First-principles data

When Ra2Ag3CuSn2S8 (P1) is calculated with r2SCAN+rVV10, the mean Bader atomic volume of silver is 22.3 Å³, the mean Bader atomic volume of radium is 30.3 Å³, the mean Bader atomic volume of copper is 16.2 Å³, the mean Bader atomic volume of tin is 17.5 Å³ and the mean Bader atomic volume of sulfur is 28.4 Å³. We ran DFT (r2SCAN) on orthorhombic Zn2BeWN4 (Pmn21) and found that its mean Bader atomic volume of zinc is 10.3 Å³, its mean Bader atomic volume of beryllium is 1.6 Å³, its mean Bader atomic volume of tungsten is 11.3 Å³ and its mean Bader atomic volume of nitrogen is 13.6 Å³. We ran r2SCAN+rVV10 on orthorhombic BaBAsS4 (Pnma) and found that its mean Bader atomic volume of barium is 26.4 Å³, its mean Bader atomic volume of boron is 4.1 Å³, its mean Bader atomic volume of arsenic is 21.5 Å³ and its mean Bader atomic volume of sulfur is 29.7 Å³. We ran r2SCAN+rVV10 on triclinic BiSbP (P-1) and found that its mean Bader atomic volume of bismuth is 31.5 Å³, its mean Bader atomic volume of antimony is 30.1 Å³ and its mean Bader atomic volume of phosphorus is 24.5 Å³. When low-temperature tetragonal Pr2NiO4 is calculated with r2SCAN+U, the mean Bader atomic volume of praseodymium is 17.1 Å³, the mean Bader atomic volume of nickel is 8.0 Å³ and the mean Bader atomic volume of oxygen is 12.9 Å³. When SrNi4Si4 (P42/nmc) is calculated with DFT (r2SCAN), the mean Bader atomic volume of strontium is 16.1 Å³, the mean Bader atomic volume of nickel is 13.4 Å³ and the mean Bader atomic volume of silicon is 14.2 Å³. When Ta5Cr4Fe (P4/mmm) is calculated with DFT (r2SCAN), the mean Bader atomic volume of tantalum is 15.9 Å³, the mean Bader atomic volume of chromium is 13.3 Å³ and the mean Bader atomic volume of iron is 14.3 Å³. When tetragonal MgZrZn (I4mm) is calculated with DFT (r2SCAN), the mean Bader atomic volume of magnesium is 8.0 Å³, the mean Bader atomic volume of zirconium is 25.4 Å³ and the mean Bader atomic volume of zinc is 24.6 Å³. When monoclinic Zn2(SeO4)(TeO3) (P21) is calculated with DFT (r2SCAN), the mean Bader atomic volume of zinc is 9.8 Å³, the mean Bader atomic volume of tellurium is 19.3 Å³, the mean Bader atomic volume of selenium is 8.2 Å³ and the mean Bader atomic volume of oxygen is 14.6 Å³. When tetragonal Sr2RhPt3As4 (P-4m2) is calculated with DFT (r2SCAN), the mean Bader atomic volume of strontium is 17.7 Å³, the mean Bader atomic volume of rhodium is 19.8 Å³, the mean Bader atomic volume of platinum is 22.7 Å³ and the mean Bader atomic volume of arsenic is 18.6 Å³. When orthorhombic BaAu2As4 (Fddd) is calculated with r2SCAN+rVV10, the mean Bader atomic volume of barium is 27.0 Å³, the mean Bader atomic volume of gold is 27.5 Å³ and the mean Bader atomic volume of arsenic is 23.1 Å³. We ran DFT (r2SCAN) on tetragonal NiPdCu6 (P4/mmm) and found that its mean Bader atomic volume of nickel is 11.5 Å³, its mean Bader atomic volume of palladium is 15.4 Å³ and its mean Bader atomic volume of copper is 11.2 Å³. We ran DFT (r2SCAN) on orthorhombic La3Pd2Ga9 (Immm) and found that its mean Bader atomic volume of lanthanum is 21.8 Å³, its mean Bader atomic volume of palladium is 20.8 Å³ and its mean Bader atomic volume of gallium is 18.8 Å³. When ZnFe2O4 (R3m) is calculated with r2SCAN+U, the mean Bader atomic volume of zinc is 9.5 Å³, the mean Bader atomic volume of iron is 8.0 Å³ and the mean Bader atomic volume of oxygen is 12.3 Å³. When monoclinic Cu3PdO6 (P2/m) is calculated with DFT (r2SCAN), the mean Bader atomic volume of copper is 9.0 Å³, the mean Bader atomic volume of palladium is 11.1 Å³ and the mean Bader atomic volume of oxygen is 10.5 Å³. When tetragonal CaZn2Ga2 (I4/mmm) is calculated with DFT (r2SCAN), the mean Bader atomic volume of calcium is 14.4 Å³, the mean Bader atomic volume of zinc is 19.6 Å³ and the mean Bader atomic volume of gallium is 20.2 Å³. When cubic BaPdAl (P213) is calculated with DFT (r2SCAN), the mean Bader atomic volume of barium is 29.4 Å³, the mean Bader atomic volume of palladium is 36.7 Å³ and the mean Bader atomic volume of aluminum is 17.1 Å³. When tetragonal Ca2Pt4AgSb3 (P-4m2) is calculated with DFT (r2SCAN), the mean Bader atomic volume of calcium is 14.8 Å³, the mean Bader atomic volume of platinum is 25.7 Å³, the mean Bader atomic volume of silver is 19.3 Å³ and the mean Bader atomic volume of antimony is 22.6 Å³. We ran DFT (r2SCAN) on tetragonal YPd2F11 (I4/mcm) and found that its mean Bader atomic volume of yttrium is 12.1 Å³, its mean Bader atomic volume of palladium is 10.4 Å³ and its mean Bader atomic volume of fluorine is 13.5 Å³. We ran DFT (r2SCAN) on Ag4Au2Ga (Cmmm) and found that its mean Bader atomic volume of silver is 18.6 Å³, its mean Bader atomic volume of gold is 20.5 Å³ and its mean Bader atomic volume of gallium is 13.2 Å³. We ran DFT (r2SCAN) on orthorhombic La2Au3Si (Fmmm) and found that its mean Bader atomic volume of lanthanum is 21.7 Å³, its mean Bader atomic volume of gold is 26.4 Å³ and its mean Bader atomic volume of silicon is 20.7 Å³. We ran DFT (r2SCAN) on hexagonal Hf6ZnIn2 (P-62m) and found that its mean Bader atomic volume of hafnium is 19.3 Å³, its mean Bader atomic volume of zinc is 21.2 Å³ and its mean Bader atomic volume of indium is 27.0 Å³. When monoclinic La6Ir3P (P21/m) is calculated with DFT (r2SCAN), the mean Bader atomic volume of lanthanum is 25.4 Å³, the mean Bader atomic volume of iridium is 34.9 Å³ and the mean Bader atomic volume of phosphorus is 34.1 Å³. We ran r2SCAN+U on monoclinic Li4CuWO6 (C2) and found that its mean Bader atomic volume of lithium is 2.9 Å³, its mean Bader atomic volume of copper is 8.6 Å³, its mean Bader atomic volume of tungsten is 8.3 Å³ and its mean Bader atomic volume of oxygen is 13.3 Å³.